Calculated properties

## tetragonal HfPt5Pb2 [I4/mmm]
r²SCAN results
volume: 18 Å^3/atom

## hexagonal NaIBr2 [P6_3/mmc]
HSE06 results
volume: 39 Å^3/atom

## hexagonal FrMnBr3 [P6_3/mmc]
LDA+U results
remark: not the ground state
volume: 31 Å^3/atom

## triclinic Al2SnI2Br4 [P1]
HSE06+D3 results
volume: 38 Å^3/atom

## tetragonal YbRu2Si2 [I4/mmm]
PET-OMat-S (machine-learned potential) results
volume: 16 Å^3/atom

## tetragonal MoMn2Al [P4/mmm]
PET-OMat-S (machine-learned potential) results
volume: 13 Å^3/atom

## orthorhombic SrMn2Ge2 [Fmmm]
AM05 results
remark: doubtful: it relaxed to a cell whose proportions differ from the given one's by over 8%
volume: 18 Å^3/atom

## orthorhombic HfTiRh2Si2 [Pmn2_1]
PBEsol results
volume: 15 Å^3/atom

## monoclinic VZn2CdGa3 [C2/m]
LDA results
volume: 16 Å^3/atom

## RuSn5Pb3 [P-62m]
HISS results
volume: 26 Å^3/atom

## monoclinic In2S5 [C2/m]
rev-vdW-DF2 results
volume: 24 Å^3/atom

## tetragonal TaTiSi [P4/mbm]
MACE-MPA-0 (machine-learned potential) results
volume: 16 Å^3/atom